First-principles data

When V at the Σ5 (310)[001] symmetric tilt grain boundary in fcc Cu (most stable site, one solute atom per 0.81 nm²) is calculated with DFT-r2SCAN, the d<sub>min</sub>(V-Cu) at the V solute is 2.65 Å, the net Bader charge of the V solute is 1.07 e, the on-site moment of the V solute by Hirshfeld population analysis is 2.43 μB and the site volume of the V solute from Voronoi tessellation is 14.7 Å³.
When molybdenum substituting for germanium (MoGe) in rutile germanium dioxide (net spin moment: 2 μB for charge 0, 3 μB for charge -1) is calculated with HISS + one-dimensional multiphonon theory with HSE06 coupling (remark: other routes probably dominate; such values missed their lab check badly, and real capture can be far faster), the direct nonradiative multiphonon electron capture cross section at T = 300 K, initial charge state 0 is 1.1e-22 cm².
When a Si atom (bonded to 2 O at 1.59 Å, 1 N at 1.82 Å and 1 Si at 2.37 Å; 1.3 Å from the defect's centre; 1.1 Å into the amorphous SiO2 from the interface at the N face (000-1) of GaN) at an O vacancy (charge 0; 1.3 Å into the amorphous SiO2 from the interface at the N face (000-1) of GaN) in a stack of slab of GaN with SiO<sub>2</sub>-covered polar faces is calculated with HSE06 ΔSCF (remark: atoms' shifts narrowly missed their lab check; one small model of the interface; the frozen core made Si's shifts 12% too large in test molecules), the Si 2p binding energy shift relative to the average inside the defect-free amorphous SiO<sub>2</sub> is -1.87 eV.
We ran r²SCAN+rVV10 on Cl-covered RuAl(110) at a coverage of 16.0 Cl atoms/nm², starting from the clean surface (periodic surface cell, 1.00 nm² in area) (remark: a rebuilt layer, which a real surface needn't reach; r2SCAN+rVV10's magnetism here may be an artefact) and found that its mean Bader charge before modification of surface Ru bonded to 1 Cl of the added atoms is -1.83 e, its final-state mean Bader charge of surface ruthenium bonded to 1 added Cl is -0.75 e, its initial mean bond distance to back-bonded Al neighbours, intact bonds, for surface Ru that takes up 1 added Cl is 2.577 Å and its average backbond length to Al after the modification for surface Ru bound to 1 of the added Cl (intact backbonds only) is 2.631 Å.
When a shorted capacitor of wurtzite Al0.67Sc0.33N (0001) on Pt(111) and under Hf-ended HfN(111) (8 cation planes thick, ordered alloy with zigzag chains of the rarer cation, fcc Pt and rock-salt HfN strained to fit the film, abrupt single-domain model, polarized toward the top interface) is calculated with LDA on r²SCAN+rVV10 geometries (remark: not checked against measurements; a band edge may be pinned at the Fermi level), the out-of-plane electric field E<sub>z</sub> inside the film (negative if antiparallel to P) is -6.8 MV/cm.
We ran one-shot HSE06 on r²SCAN+rVV10 orbitals and geometries on a free-standing (010) slab of polar orthorhombic (Pca21) HfO<sub>2</sub> with 6 cation layers (polar axis c, 2×1 cell, bare, doped with 2 Y for Hf and 1 O vacancy per 53 Å² cell, dopants in the second cation layer at the face with the higher vacuum level before doping) (remark: not checked against measurements) and found that its dopant solution energy (bixbyite Y<sub>2</sub>O<sub>3</sub> consumed, monoclinic HfO<sub>2</sub> formed) is -0.267 eV per Y.
We ran r²SCAN+rVV10 on the removal of one surface atom as RhBr3(g) on initially bare Rh(100), after adsorbing 7.0 Br per nm² (1.15 nm² cell) (remark: not checked against measurements; an upper bound; its electronic state is in doubt; r2SCAN+rVV10's magnetism here may be an artefact) and found that its energy cost of removal at the easiest site found, with any ligands abstracted from the surface is 7.23 eV.
We ran DFT-PBEsol on the band of the scissor of PH2 bonded to Si (one mode per cell) at the reacting site after the step PH3(g) → PH2* + H* (at the two atoms of one dimer (bare Si and bare Si)) on clean Si0.25Ge0.75(001)-2×1 (2.5 nm² cell) (remark: not checked against measurements; the product may have lower forms) and found that its absolute IR intensity A per cell (E-field perpendicular to the surface) is 2.2 km/mol.
We ran DFT-HSE06 on the nitrogen vacancy with an added chlorine atom near the interface of Si<sub>3</sub>N<sub>4</sub> deposited on the polar faces of Al<sub>0.25</sub>Ga<sub>0.75</sub>N (1.2 Å into amorphous Si<sub>3</sub>N<sub>4</sub> from interface 1 (metal-polar Al<sub>0.25</sub>Ga<sub>0.75</sub>N(0001)/Si<sub>3</sub>N<sub>4</sub>)) (remark: one site in one model; a metastable level; includes a wider rearrangement of the stack; this method missed its lab check) and found that its +1/0 trap level above the Al<sub>0.25</sub>Ga<sub>0.75</sub>N valence band edge is 2.68 eV.
We ran HISS on interstitial O atom in the vicinity of the SiO<sub>2</sub>/Si<sub>3</sub>N<sub>4</sub> interface (3.0 Å into the amorphous SiO2 from interface 1, bonded to 2 Si at charge 0, bonded to 2 Si at charge -2, Fermi level at the VBM of amorphous Si3N4, against O2 molecules) (remark: one site in one model; not converged with the cell's size; not checked against measurements) and found that its formation energy of the defect with charge q = -2 is 5.39 eV.
When titanium substituting for hafnium (TiHf) in o-hafnium oxide (space group Pca2<sub>1</sub>) (charge +1, spin 1/2, about C1 symmetry, nucleus: Hf with 7 O at 2.02 to 2.22 Å, 3.16 Å from the atom with the most spin) is calculated with DD-PBE0 on HSE06 geometries (remark: a lower, rearranged state exists; the electron may be partly the host's own), the Voronoi spin population of the atom is -0.005 electrons.
We ran DD-PBE0 on HSE06 geometries on zirconium substituting for aluminum paired with hafnium substituting for aluminum (ZrAl–HfAl) in α-alumina (charge +1, spin 1/2, about C3 symmetry, nucleus: O with 3 Al at 1.85 to 2.01 Å and 1 Hf at 2.00 Å, 4.04 Å from the atom with the most spin, mean of 3 alike) and found that its isotropic ¹⁷O hyperfine constant A<sub>iso</sub> is -1.07 MHz, its anisotropic ¹⁷O hyperfine coupling constant b (A∥ = a + 2b) is -1.53 MHz and its Voronoi spin population of the atom is 0.013 electrons.
When the aqueous Ge–Si oxidation reaction between H<sub>2</sub>O<sub>2</sub> and the Ge(SiH<sub>3</sub>)(OH)<sub>2</sub>–SiH<sub>3</sub> molecular cluster model of SiGe (no additional explicit water molecules, 1 M etchant, stepwise oxidation) is calculated with ωB97M-V/SMD//B3LYP-D4 (remark: this method missed its lab check), the relative Gibbs energy of the pre-reactive complex (25 °C, separated reactants as zero) is 21.4 kJ/mol, the free energy of TS1 (Ge–O formation with H transfer) relative to the isolated reactants at 25 °C is 110.2 kJ/mol, the relative Gibbs energy of intermediate 1 (adduct, 25 °C, separated reactants = 0) is 89.3 kJ/mol, the Gibbs energy of the second transition state relative to the separated reactants (Si-O forms and Ge-O breaks, 25 °C) is 109.0 kJ/mol, the relative free energy of the second intermediate (reference: separated reactants), bond not yet broken, 25 °C is 93.7 kJ/mol and the ΔG(separated reactants → Ge-Si cleavage TS3) at 25 °C is 102.2 kJ/mol.
When an O atom (neighbours Ga at 1.83 Å (which has 4 O), Ga at 1.89 Å (5 O), Ga at 2.14 Å (5 O); 1.59 Å from the defect) at an O vacancy (charge +2; the missing O was bonded to 3 Ga; nearest metals Ga at 1.4 Å, Ga at 2.0 Å, Ga at 2.3 Å, Ga at 2.7 Å and Ga at 3.3 Å) in Ga<sub>2</sub>O<sub>3</sub> in the amorphous state is calculated with DFT-r2SCAN (remark: not checked against measurements; a learned potential made the glass; without the cell's charged background, about 0.2 eV higher per unit of positive charge; with the core hole its sign may differ), the O 1s BE shift (initial state only) vs. mean O BE of the defect-free film is -0.60 eV and the initial-state O 1s core-level shift (CLS) from the same atom's binding energy in the pristine structure is -0.75 eV.
We ran DFT-r2SCAN on a Zn atom (bonded to 4 O; 3.16 Å from the defect) at an O vacancy with one H 2.5 Å away (charge -1; as H on metal; the missing O was bonded to 1 Ga and 2 Zn; the metals nearest to the vacant site are Zn at 1.3 Å, Ga at 1.7 Å, Ga at 2.8 Å, Zn at 2.9 Å and Zn at 3.4 Å) in amorphous In-Ga-Zn-O (In:Ga:Zn = 1:3:6) (remark: not checked against measurements; a learned potential made the glass; metals trap two of the electrons, and in HSE06 such forms are almost never as stable as charge +1; without the cell's charged background, about 0.2 eV higher per unit of positive charge; with the core hole its sign may differ) and found that its Zn 1s BE shift (initial state only) vs. mean Zn BE of the defect-free film is 0.03 eV and its initial-state Zn 1s core-level shift (CLS) from the same atom's binding energy in the pristine structure is 0.07 eV.
We ran binary-encounter-Bethe (BEB) theory on G0W0 levels//ωB97X-D3(BJ) on gaseous Se(iPr)Cl (name: chloro(isopropyl)selenium) (remark: this method missed its lab check) and found that its maximum total electron-impact ionization cross section is 16.7 Å².